DFT results

crystal & space group & method & remark & energy of mixing from In2Ge2O7 and In2Si2O7 in the Fd-3m structure [meV/atom] \\
\hline
In4SiGe3O14 & R-3m & PBE+D3(BJ) & doubtful: it includes the strain energy of another functional's geometry & -0.673 \\